Task: estimate the GGA-PBEsol result for MgYRh2Ga2 (P-3m1) (remark: without LO-TO splitting).
Answer: highest phonon wavenumber at q = 0 (without LO–TO splitting) 305 1/cm

Q: What does GFN1-xTB (tight binding) give for Pb4HgSe2Te3 (I4mm) (remark: without LO-TO splitting)?
A: The highest phonon wavenumber at q = 0 (without LO–TO splitting) is 176 1/cm.

Q: What does PET-OMat-S (machine-learned potential) give for Sc4TiMnCu6 (P-3m1) (remark: without LO-TO splitting)?
A: The highest phonon wavenumber at q = 0 (without LO–TO splitting) is 275 1/cm.

Q: What does MACE-MPA-0 (machine-learned potential) give for Ag2HgSiS3Se (Cm) (remark: without LO-TO splitting)?
A: The highest phonon wavenumber at q = 0 (without LO–TO splitting) is 451 1/cm.

Q: What does SevenNet-0 (machine-learned potential) give for Pd2AgCu2In (P3m1) (remark: without LO-TO splitting)?
A: The highest phonon wavenumber at q = 0 (without LO–TO splitting) is 181 1/cm.

Task: estimate the PET-OMat-S (machine-learned potential) result for SrCaRh2In8 (Pmm2) (remark: without LO-TO splitting).
Answer: highest phonon wavenumber at q = 0 (without LO–TO splitting) 236 1/cm

Task: estimate the HSE result for Hf2FeN (P63/mmc) (remark: doubtful; without LO-TO splitting).
Answer: highest phonon wavenumber at q = 0 (without LO–TO splitting) 496 1/cm

Task: estimate the HSE06+D3(BJ) result for C14H8Te2 (P21/c) (remark: without LO-TO splitting).
Answer: highest phonon wavenumber at q = 0 (without LO–TO splitting) 3223 1/cm

Task: estimate the SevenNet-l3i5 (machine-learned potential) result for ZnCdS4 (P21/c) (remark: without LO-TO splitting).
Answer: highest phonon wavenumber at q = 0 (without LO–TO splitting) 499 1/cm

Task: estimate the GGA-PBEsol result for Ga5P2AsSb2 (I-4m2) (remark: without LO-TO splitting).
Answer: highest phonon wavenumber at q = 0 (without LO–TO splitting) 340 1/cm

Task: estimate the GGA-PBEsol result for PbSn2Te3 (P-3m1) (remark: without LO-TO splitting).
Answer: highest phonon wavenumber at q = 0 (without LO–TO splitting) 132 1/cm

Q: What does PET-OMat-S (machine-learned potential) give for NdNb2Al4 (I4/mmm) (remark: without LO-TO splitting)?
A: The highest phonon wavenumber at q = 0 (without LO–TO splitting) is 334 1/cm.